DFT results

Cu2SrGeSi (I4mm, No. 107) / r2SCAN / ΔE_f -0.39 eV atom⁻¹
BiPbFr (Imm2, No. 44) / r2SCAN+rVV10 / ΔE_f -0.38 eV atom⁻¹